Calculated properties

Task: estimate the HISS result for Ga4C3 (R-3m).
Answer: calculated energy band gap 1.5 eV

Q: What does DFT-r2SCAN give for ZrTi5O2 (Imm2)?
A: The calculated energy band gap is 0.0 eV.

Q: What does DFT-HSE06 give for LaO2 (I4/mmm)?
A: The calculated energy band gap is 0.0 eV.

Q: What does DD-r2SCANH give for Cu2Al2SeS3 (Pm)?
A: The calculated energy band gap is 4.6 eV.

Q: What does DFT-r2SCAN give for Mg2La (Fd-3m) (on the lattice of Mg2Y)?
A: The calculated energy band gap is 0.0 eV.
In experiments on unstrained Mg2La (C15, Fd-3m), the band gap is 0 eV (a metal, no gap).

Task: estimate the DFT-HSE06 result for InAlBP3 (P3m1).
Answer: calculated energy band gap 0.9 eV

Q: What does rVV10 give for BiTlSe3 (R3m) (on the lattice of BiInSe3) (remark: doubtful: the gap is so narrow that the bands may be crossed or inverted)?
A: The calculated energy band gap is 0.0 eV.

Q: What does DFT (LDA) give for La3N2S (C2/m)?
A: The calculated energy band gap is 0.0 eV.

Task: estimate the DFT-r2SCAN result for Zn3HgSn8 (Pm-3m).
Answer: calculated energy band gap 0.0 eV

Task: estimate the HISS result for zinc gallium selenide (ZnGa2Se4) (P-42m).
Answer: calculated energy band gap 2.6 eV
Measurements on ZnGa2Se4 (phase not stated) find a band gap of 2.2 eV (298 K, approximate value).

Q: What does HISS give for Cu3Te2 (P-3m1)?
A: The calculated energy band gap is 0.0 eV.

Task: estimate the GFN1-xTB (tight binding) result for 2H-tungsten disulphide (P63/mmc) (remark: doubtful: it relaxed to a cell whose proportions differ from the given one's by over 8%).
Answer: calculated energy band gap 1.8 eV
Measurements on it find a band gap of 1.3 eV (approximate).

Q: What does r2SCAN+D3(BJ)-ATM give for K2YO6Br (Fm-3m)?
A: The calculated energy band gap is 1.3 eV.

Task: estimate the HSE06+D3(BJ) result for Si3GeS4Se4 (P1).
Answer: calculated energy band gap 3.0 eV

Q: What does DFT-HSE06 give for alpha-germanium monotelluride (R3m) (+1% biaxial strain in the (0001) plane, other dimensions held)?
A: The calculated energy band gap is 0.8 eV.
When unstrained GeTe (R3m) is measured, the optical gap is 0.8 eV (crystalline, approximate absorption edge, probably Burstein-shifted above the true gap).

Q: What does DFT-r2SCAN give for ZrSi2O6 (P-31m) (on the lattice of ZrGe2O6)?
A: The calculated energy band gap is 3.7 eV.